1. otherwise H-passivated 4H-SiC(000-1) surface with bilayer-high steps, reaction H2(g) + Cl* → H* + HCl(g) (exchange with a surface group; the two bonds swap partners) at a surface Si atom at a step's edge, H adsorbed on a neighbouring Si atom, 2.62 nm² slab cell: rev-vdW-DF2//r²SCAN+rVV10 (remark: not checked against measurements) adsorption energy before reaction (negative if bound) -0.05 eV, reaction energy (from the separated reactants to the separated products) 0.98 eV, reaction energy (from the separated reactants to the adsorbed products, before desorption) 0.70 eV, desorption energy of the gaseous product 0.27 eV
2. clean Si(001)-2×1, with one Ge atom just under the site, reaction PH3(g) → PH2* + H* (dissociative adsorption) at the two atoms of one dimer (bare Si and bare Si), 2.36 nm² cell: rev-vdW-DF2//r²SCAN+rVV10 (remark: not checked against measurements) adsorption energy before reaction (negative if bound) -1.15 eV, reaction energy (from the separated reactants to the product) -2.15 eV
3. (101) face of low cristobalite (SiO2) bearing 4.9 F atoms per nm², etch step (*O)SiF3 + HCl(g) → *OH + SiClF3(g) (HCl breaking the last Si-O back bond; once the site has reacted with 2 HF), 1.63 nm² slab model: HSE06-D3(BJ)//r²SCAN+rVV10 (remark: not checked against measurements) adsorption energy before reaction (negative if bound) -0.27 eV, reaction energy (from the separated reactants to the separated products) 0.46 eV, reaction energy (from the separated reactants to the separated products, at the best site found) 0.35 eV, reaction energy (from the separated reactants to the adsorbed products, before desorption) 0.05 eV, desorption energy of the gaseous product 0.41 eV
4. Si(100)-(2×1), with one OH and one H on each dimer, and every OH on the same side of the row, etch step (*Si)2(*SiH)Si(OH) + HF(g) → (*Si)2SiF(OH) + *SiH2 (HF breaking the Si-Si dimer bond), 1.18 nm² cell: ωB97M-V//r²SCAN+rVV10 with a CCSD(T) cluster correction (remark: not checked against measurements) adsorption energy before reaction (negative if bound) -0.65 eV, reaction energy (from the separated reactants to the product) -1.50 eV